compound; system; functional; remark; energy of the parent bulk crystal relative to the bulk monoclinic (P21/c) phase [meV per cation]
free-standing (011) slab of polar orthorhombic (Pca21) HfO2 with 8 cation layers; top and bottom surfaces each with 3 NH replacing oxygen per 37 Å² cell, polar direction c; r2SCAN+rVV10; not checked against measurements; 44.8